clean, distorted cubic TaN(100) surface, surface Ta atom (bonded to 5 N, and to N of the adsorbate; 0.5 Å below the adsorbate-free surface's top heavy atom) beside reacted SiMe3(NMe2) (split into C3H9Si (on N) and C2H6N (on Ta)), areal coverage of 0.65 per square nanometer | RPBE ΔSCF on r2SCAN+rVV10 geometries (remark: its lab check passed, but had no case like this; the thin slab distorts; the surface is metastable, as it has a lower form; the slab is probably too thin, so it may be 0.4 eV off; other products may be lower) | XPS chemical shift of Ta 4f7/2 from the substrate component: -0.20 eV